Computed values

triclinic Ge2MgN8Si2Zn3 (P1) was studied in PBEsol+D3 (remark: doubtful: it includes the strain energy of another functional's geometry), where its mixing energy relative to Mg2GeSiN4 and Zn2GeSiN4 in the Pc structure equals 3.370 meV/atom.